Simulation summary

[GGA-PBEsol] PbZr3O4F6 [Fm-3m, #225], 12 GPa: cell volume per atom = 10.9 Å^3/atom
[GGA-PBE] α-cristobalite-like CO2 [P41212, #92], under uniaxial strain of +1.5% in the [001] direction: lattice parameter a = 4.066 Å, lattice parameter c = 5.740 Å, ρ = 3.081 g/cm^3, average nearest-neighbor distance = 1.383 Å, shortest center-to-vertex distance in the C coordination polyhedron = 1.383 Å, longest C bond length in the first coordination shell = 1.430 Å; vs experiment: unstrained CO2 (solid, Pa-3): density 1.565 g/cm³ (193 K)
[r2SCAN+rVV10] Sc2Pt8GaSb [R3m], on the lattice of Lu2Pt8GaSb: density of states within about 0.4 eV of the Fermi energy = 0.422 states/eV per atom
[r2SCAN+D3(BJ)] AuSbPI [Pmc21]: computed electronic band gap = 0.00 eV
[HSE06@PBE] ZnSiO3 [C2/m, #12], under uniaxial strain of +3% in the [010] direction: computed electronic band gap = 4.45 eV
[DFT-LDA] Mo3TiSe8 [Pmm2]: density of states within about 0.4 eV of the Fermi energy = 0.354 states/eV per atom
[PBE0@PBE] β-Si3N4 [P63/m, #176]: computed electronic band gap = 6.49 eV; vs experiment: Si3N4 (amorphous): band gap 5.0 eV (stoichiometric)
[r²SCAN] BaPd2P2 [P4/mmm, #123], 2 GPa: computed electronic band gap = 0.00 eV
[PBE+U] Ca2Mn2Bi6O13 [Pm]: lattice parameter a = 5.926 Å, cell length b = 7.274 Å, lattice parameter c = 9.102 Å, β angle of the conventional unit cell = 108.3 deg
[GGA-PBE] MgAgP [P-62m, #189]: cell volume per atom = 17.8 Å^3/atom
[GGA-PBEsol] Cu2GaAlO4 [P-3m1, #164], ε_biax = +3.6% in the (10-10) plane, all other strains zero: lowest zone-center optical phonon frequency (negative if imaginary) = 72.98 cm^-1
[PET-OMat-S (machine-learned potential)] In2AlN3 [P3m1, #156]: bulk modulus = 136 GPa
[MACE-MPA-0+D3(BJ) (machine-learned potential)] MgCd2ZnTe4 [P3m1, #156]: cell volume per atom = 33.0 Å^3/atom
[GW (G₀W₀@PBE)] TiGeO4 [Cmmm, #65]: computed electronic band gap = 2.88 eV
[DFT-LDA] TiSiC2 [R3m], on the lattice of HfSiC2: computed electronic band gap = 1.17 eV
[GGA-PBEsol] WC-type NbN [P-6m2, #187], 12 GPa: lowest zone-center optical phonon frequency (negative if imaginary) = 555.9 cm^-1